tetragonal Cu3Ni3Co2 in No. 99, (110)-plane biaxial strain: +1%
functional: PBEsol
spin polarization P close to the Fermi level: -65.28 %
mean in-plane stress σ_∥ (positive = tensile): 1.766 GPa

tetragonal FeRuSr2O6 in No. 123
functional: PBEsol
remark: doubtful
spin polarization P close to the Fermi level: 16.14 %

SrBaRu2O6 in Fm-3m, -4.5% biaxial strain in the (001) plane, other dimensions held
functional: PBE
spin polarization P close to the Fermi level: 7.50 %
total energy per atom referenced to zero strain: 75.57 meV/atom
mean in-plane stress σ_∥ (positive = tensile): -20.50 GPa

orthorhombic V2Hf3N5 in No. 71
functional: r²SCAN
remark: doubtful
spin polarization P close to the Fermi level: 23.39 %
highest spin magnetic moment among all atomic sites: 1.691 Bohr magnetons

tetragonal AlRuCe2O6 in No. 123
functional: PBEsol
spin polarization P close to the Fermi level: 84.79 %
highest spin magnetic moment among all atomic sites: 0.754 Bohr magnetons

monoclinic V2TaHfS8 in No. 10
functional: r²SCAN
spin polarization P close to the Fermi level: 74.46 %
highest spin magnetic moment among all atomic sites: 1.442 Bohr magnetons

monoclinic Ni2CuO3 in No. 12, -1.6% uniaxial deformation along [001]
functional: PBEsol
spin polarization P close to the Fermi level: -9.39 %
highest spin magnetic moment among all atomic sites: 1.211 Bohr magnetons
total energy per atom referenced to zero strain: 1.149 meV/atom
uniaxial tensile stress (negative in compression): -2.265 GPa

delafossite CuPrO2, +2% uniaxial deformation along [1-100]
functional: PBE
spin polarization P close to the Fermi level: 100 %
highest spin magnetic moment among all atomic sites: 1.904 Bohr magnetons
uniaxial tensile stress (negative in compression): 1.987 GPa

tetragonal NbRu2PbO6 in No. 123
functional: PBEsol
spin polarization P close to the Fermi level: 26.31 %

IrCo2 in C2/c, -2.25% biaxial strain in the (001) plane, other dimensions held
functional: PBE
spin polarization P close to the Fermi level: 7.15 %
highest spin magnetic moment among all atomic sites: 1.378 Bohr magnetons
mean in-plane stress σ_∥ (positive = tensile): -13.55 GPa

cubic Os3Si in No. 225, lattice fixed to that of Mo3Si
functional: PBE
remark: doubtful
spin polarization P close to the Fermi level: 2.57 %
highest spin magnetic moment among all atomic sites: 0.098 Bohr magnetons

tetragonal Fe2Sr2OS2F2 in No. 139, [100] axis strained by +2%, remaining dimensions unchanged
functional: PBE
remark: doubtful
spin polarization P close to the Fermi level: -59.57 %